Simulation summary

| Formula | Method | Remark | Result |
|---|---|---|---|
| VH2 (111) on top of CdAs2 (100) | r²SCAN+rVV10 with HSE06 band edges | this method failed a lab check: a barrier's change between two metals on one substrate | n-type Schottky barrier height 0.19 eV; p-type Schottky barrier height 0.71 eV |
| 1L-InSe/ZrSiSe | r²SCAN+rVV10 with HSE06 band edges | this method failed a lab check: a barrier's change between two contacts, against spectra | n-type Schottky barrier height 0.812 eV; p-type Schottky barrier height 1.60 eV |
| Rh (001)/La-terminated X1 oxyorthosilicate-structured La2SiO5 (010) | r²SCAN+rVV10 with HSE06 band edges | - | n-type Schottky barrier height 2.91 eV |
| VRh3 (100) on top of FeAs2 (101) | r²SCAN+rVV10 with HSE06 band edges | this method failed a lab check: a barrier's change between two metals on one substrate | n-type Schottky barrier height 0.60 eV; p-type Schottky barrier height 0.72 eV |
| SrSi on Si(001), with segregated Pt | r²SCAN with HSE06 band edges | this method failed its lab check | n-type Schottky barrier height 0.50 eV; p-type Schottky barrier height 0.62 eV |
| MgAu/GaN (0001) metal-semiconductor junction | r²SCAN with HSE06 band edges | this method failed its lab check | n-type Schottky barrier height 1.37 eV; p-type Schottky barrier height 1.78 eV |
| ScCo/3C-SiC (110) metal-semiconductor junction | r²SCAN with HSE06 band edges | this method failed its lab check | n-type Schottky barrier height 0.34 eV; p-type Schottky barrier height 1.88 eV |
| Zr5Al3C (10-11) on top of ZnTe (110) | r²SCAN+rVV10 with HSE06 band edges | this method failed a lab check: a barrier's change between two metals on one substrate | n-type Schottky barrier height 1.01 eV; p-type Schottky barrier height 1.03 eV |
| LuN0.27O1.09/4H-SiC | r²SCAN with hybrid band edges | a learned potential made the glass; this method failed a lab check: barrier for electrons | conduction band offset (barrier for electrons) -0.336 eV |
| Os(0001) on In2O3(01−12) (corundum structure) | r²SCAN+rVV10 with HSE06 band edges | - | n-type Schottky barrier height -0.03 eV |
| Sn/6H-SiC (0001) metal-semiconductor junction | r²SCAN with HSE06 band edges | this method failed its lab check | n-type Schottky barrier height 0.88 eV; p-type Schottky barrier height 2.03 eV |
| Sn/AlSb (110) metal-semiconductor junction | r²SCAN with HSE06 band edges | this method failed a lab check: a barrier's change between two contacts on one III–V crystal; this method failed a lab check: a barrier's change between two nitrides or other such compounds on Si or Ge | n-type Schottky barrier height 0.94 eV; p-type Schottky barrier height 0.63 eV |
| Sc0.9Hf0.1O1.55/1L-MoS2 | r²SCAN with hybrid band edges | a learned potential made the glass; this method failed its lab check | conduction band offset (barrier for electrons) 2.946 eV; valence band offset (barrier for holes) 0.813 eV |
| Ni (001)/B-type pentoxide-structured Nb2O5 (111) | r²SCAN+rVV10 with HSE06 band edges | - | n-type Schottky barrier height 0.50 eV |
| Cr3C2 (100) on top of Sc2Te3 (001) | r²SCAN+rVV10 with HSE06 band edges | this method failed a lab check: a barrier's change between two metals on one substrate | n-type Schottky barrier height 0.16 eV; p-type Schottky barrier height 0.17 eV |
| PdAs2 (100) on top of Si3Ge (210) [diamond structure (310)] | r²SCAN+rVV10 with HSE06 band edges | this method failed a lab check: a barrier's change between two metals on one substrate | n-type Schottky barrier height 0.54 eV; p-type Schottky barrier height 0.28 eV |